Calculated properties

According to r2SCAN+SOC, Fr2CsScF6 (space group I4/m) (remark: doubtful: the cell and its end members may not have kept one structure) has an excess enthalpy over a mechanical mixture of I4/m Fr3ScF6 and I4/m Cs3ScF6 of -7.904 meV per atom.